When CaAg2GeSi(100) (space group I4mm, tetragonal) (8.5 Å film) is calculated with PBEsol, the E_surf is 1.1 J m⁻².

When Sc2AlSi2(100) (space group P4/mbm, tetragonal) (13.1 Å film) is calculated with TM (remark: doubtful: it includes the strain energy of another functional's geometry), the E_surf is 1.8 J m⁻².

When the (110) surface of TiIrCuAl (space group F-43m) (4.3 Å film) is calculated with vdW-DF-cx (remark: doubtful: it includes the strain energy of another functional's geometry), the E_surf is 2.4 J m⁻².

We ran vdW-DF-cx on Ti5VIr6(001) (space group Immm, orthorhombic) (6.1 Å film) (remark: doubtful: it includes the strain energy of another functional's geometry) and found that its E_surf is 3.2 J m⁻².

When YAlO3(110) (space group Pmc2_1, orthorhombic) (11.8 Å film) is calculated with vdW-DF (remark: doubtful: it includes the strain energy of another functional's geometry), the E_surf is 1.5 J m⁻².

We ran HSE06 on Bi3SeS3(010) (space group P2_1/m, monoclinic) (3.8 Å film) (remark: doubtful: it includes the strain energy of another functional's geometry) and found that its E_surf is 0.1 J m⁻².

We ran BEEF-vdW on Y4Ga2O(100) (space group I4/mmm, tetragonal) (6.7 Å film) (remark: doubtful: it includes the strain energy of another functional's geometry) and found that its E_surf is 1.1 J m⁻².

We ran WC on Y2Ni6B(111) (space group Fm-3m, cubic) (4.5 Å film) (remark: doubtful: it includes the strain energy of another functional's geometry) and found that its E_surf is 1.5 J m⁻².

We ran HSE06 on La2AgSn2(100) (space group P4/mbm, tetragonal) (15.2 Å film) (remark: doubtful: it includes the strain energy of another functional's geometry) and found that its E_surf is 0.9 J m⁻².

We ran LDA on YCo2AlC(100) (space group Cmcm, orthorhombic) (3.8 Å film) (remark: doubtful: it includes the strain energy of another functional's geometry) and found that its E_surf is 2.2 J m⁻².

When SrScAgSSe2(110) (space group Cmcm, orthorhombic) (11.5 Å film) is calculated with PET-OMat-S (machine-learned potential), the E_surf is 0.5 J m⁻².

When BaHfAu2Ga2(11-20) (space group P-6m2, hexagonal) (8.9 Å film) is calculated with r2SCAN, the E_surf is 1.2 J m⁻².